| compound | theory | remark | Young's modulus [GPa] | mean coordination | mean bond length [Å] | formation energy [eV/atom] | pressure [GPa] |
|---|---|---|---|---|---|---|---|
| non-crystalline carbon (mass density 3.079 g cm⁻³) | r2SCAN+rVV10 | a learned potential made the glass | 716 | 3.69 | 1.522 | 0.618 | 5.3 |
| non-crystalline C:H (64 at.% C and 36 at.% H, mass density 2.759 g cm⁻³) | r2SCAN+rVV10 | a learned potential made the glass | 537 | 3.81 | 1.497 | 0.340 | 39 |